{"compound": "amorphous Ga29Ge12Te59", "method": "r2SCAN with HSE06's shift", "remark": "a learned potential made the glass; this method failed a lab check: Tauc gap, between like materials", "computed Tauc gap [eV]": 0.885}
{"compound": "Ta₀.₆₅Zr₀.₂₇Si₀.₀₈O₂.₃₃ glass", "method": "r2SCAN with HSE06's shift", "remark": "a learned potential made the glass", "computed Tauc gap [eV]": 4.715, "refractive index at 633 nm": 2.088}
{"compound": "amorphous Sn70Ga18W12 oxide", "method": "r2SCAN with HSE06's shift", "remark": "a learned potential made the glass", "computed Tauc gap [eV]": 3.160, "refractive index at 633 nm": 2.017}
{"compound": "Te₀.₃₉Se₀.₃₅Ge₀.₂₆ glass", "method": "r2SCAN with HSE06's shift", "remark": "a learned potential made the glass; this method failed a lab check: Tauc gap, between like materials", "computed Tauc gap [eV]": 0.958}
{"compound": "amorphous Sn47Ge30In23 oxide", "method": "r2SCAN with HSE06's shift", "remark": "a learned potential made the glass", "computed Tauc gap [eV]": 2.560, "refractive index at 633 nm": 2.005}
{"compound": "Se₀.₅Ge₀.₃₇In₀.₁₃ glass", "method": "r2SCAN with HSE06's shift", "remark": "a learned potential made the glass; this method failed a lab check: Tauc gap, between like materials", "computed Tauc gap [eV]": 0.521}
{"compound": "Ta₀.₅₇La₀.₃₅Ti₀.₀₈O₂.₁₁ glass", "method": "r2SCAN with HSE06's shift", "remark": "a learned potential made the glass", "computed Tauc gap [eV]": 4.819, "refractive index at 633 nm": 2.093}
{"compound": "silicon aluminum oxynitride glass (Si₀.₅₇Al₀.₄₃O₀.₉₄₉N₀.₅₅₇)", "method": "r2SCAN with HSE06's shift", "remark": "a learned potential made the glass", "computed Tauc gap [eV]": 5.314, "refractive index at 633 nm": 1.765}
{"compound": "Ti₀.₇₄Nb₀.₂₁Ge₀.₀₅O₂.₁ glass", "method": "r2SCAN with HSE06's shift", "remark": "a learned potential made the glass", "computed Tauc gap [eV]": 4.111, "refractive index at 633 nm": 2.308}
{"compound": "Nb₀.₆₅La₀.₁₈Bi₀.₁₂Si₀.₀₅O₂.₁₇ glass", "method": "r2SCAN with HSE06's shift", "remark": "a learned potential made the glass", "computed Tauc gap [eV]": 4.143, "refractive index at 633 nm": 2.143}
{"compound": "amorphous Ge29Ga28Te26Se17", "method": "r2SCAN with HSE06's shift", "remark": "a learned potential made the glass; this method failed a lab check: Tauc gap, between like materials", "computed Tauc gap [eV]": 0.885}
{"compound": "Ta₀.₄₃Y₀.₃₅Hf₀.₂₂O₂.₀₄ glass", "method": "r2SCAN with HSE06's shift", "remark": "a learned potential made the glass", "computed Tauc gap [eV]": 4.907, "refractive index at 633 nm": 2.079}
{"compound": "boron calcium aluminum oxynitride glass (B₀.₃₈Ca₀.₃₃Al₀.₂₉O₀.₆₁₃N₀.₄₈₁)", "method": "r2SCAN with HSE06's shift", "remark": "a learned potential made the glass", "computed Tauc gap [eV]": 4.731, "refractive index at 633 nm": 1.799}
{"compound": "Ta₀.₅₆Ti₀.₄₄O₂.₂₈ glass", "method": "r2SCAN with HSE06's shift", "remark": "a learned potential made the glass", "computed Tauc gap [eV]": 4.272, "refractive index at 633 nm": 2.222}
{"compound": "amorphous Ga61Si24In8Zn7 oxide", "method": "r2SCAN with HSE06's shift", "remark": "a learned potential made the glass", "computed Tauc gap [eV]": 3.729, "refractive index at 633 nm": 1.773}
{"compound": "aluminum zirconium oxynitride glass (Al₀.₈Zr₀.₂O₁.₂₄₄N₀.₂₃₇)", "method": "r2SCAN with HSE06's shift", "remark": "a learned potential made the glass", "computed Tauc gap [eV]": 4.426, "refractive index at 633 nm": 1.878}
{"compound": "In₀.₄₇Zn₀.₃W₀.₁₄Sn₀.₀₉O₁.₆ glass", "method": "r2SCAN with HSE06's shift", "remark": "a learned potential made the glass", "computed Tauc gap [eV]": 3.072, "refractive index at 633 nm": 2.065}
{"compound": "amorphous Ta51Mg29Si12Hf8 oxide", "method": "r2SCAN with HSE06's shift", "remark": "a learned potential made the glass", "computed Tauc gap [eV]": 4.913, "refractive index at 633 nm": 1.935}
{"compound": "Te₀.₄₅Ge₀.₃₄S₀.₂₁ glass", "method": "r2SCAN with HSE06's shift", "remark": "a learned potential made the glass; this method failed a lab check: Tauc gap, between like materials", "computed Tauc gap [eV]": 0.661}
{"compound": "Se₀.₇Ge₀.₂₁P₀.₀₉ glass", "method": "r2SCAN with HSE06's shift", "remark": "a learned potential made the glass; this method failed a lab check: Tauc gap, between like materials", "computed Tauc gap [eV]": 1.665}
{"compound": "amorphous As39Si29Te32", "method": "r2SCAN with HSE06's shift", "remark": "a learned potential made the glass; this method failed a lab check: Tauc gap, between like materials", "computed Tauc gap [eV]": 0.981}
{"compound": "silicon boron oxynitride glass (Si₀.₈₈B₀.₁₂O₀.₂₁₉N₁.₁₄₈)", "method": "r2SCAN with HSE06's shift", "remark": "a learned potential made the glass", "computed Tauc gap [eV]": 4.574, "refractive index at 633 nm": 1.951}
{"compound": "Hf₀.₅₈La₀.₃₅Y₀.₀₇O₁.₇₉ glass", "method": "r2SCAN with HSE06's shift", "remark": "a learned potential made the glass", "computed Tauc gap [eV]": 5.475, "refractive index at 633 nm": 2.054}
{"compound": "Se₀.₅₆Sb₀.₂₅Ge₀.₁₉ glass", "method": "r2SCAN with HSE06's shift", "remark": "a learned potential made the glass; this method failed a lab check: Tauc gap, between like materials", "computed Tauc gap [eV]": 1.227}
{"compound": "amorphous Al63Si27B10 oxide", "method": "r2SCAN with HSE06's shift", "remark": "a learned potential made the glass", "computed Tauc gap [eV]": 6.231, "refractive index at 633 nm": 1.606}
{"compound": "Sn₀.₅₁Ga₀.₃₅W₀.₁₄O₁.₉₆ glass", "method": "r2SCAN with HSE06's shift", "remark": "a learned potential made the glass", "computed Tauc gap [eV]": 3.346, "refractive index at 633 nm": 2.007}
{"compound": "Ta₀.₆Pb₀.₂₇Bi₀.₁₃O₁.₉₆ glass", "method": "r2SCAN with HSE06's shift", "remark": "a learned potential made the glass", "computed Tauc gap [eV]": 4.032, "refractive index at 633 nm": 2.185}
{"compound": "Al₀.₆₈Ti₀.₂Si₀.₁₂O₁.₆₆ glass", "method": "r2SCAN with HSE06's shift", "remark": "a learned potential made the glass", "computed Tauc gap [eV]": 4.273, "refractive index at 633 nm": 1.819}
{"compound": "hafnium lanthanum oxynitride glass (Hf₀.₈₆La₀.₁₄O₁.₇₆₁N₀.₁₁₂)", "method": "r2SCAN with HSE06's shift", "remark": "a learned potential made the glass", "computed Tauc gap [eV]": 4.563, "refractive index at 633 nm": 2.155}
{"compound": "amorphous Si70P20Al5Ge5 oxide", "method": "r2SCAN with HSE06's shift", "remark": "a learned potential made the glass", "computed Tauc gap [eV]": 6.742, "refractive index at 633 nm": 1.493}
{"compound": "amorphous Hf48Al28Si24 oxide", "method": "r2SCAN with HSE06's shift", "remark": "a learned potential made the glass", "computed Tauc gap [eV]": 5.784, "refractive index at 633 nm": 1.851}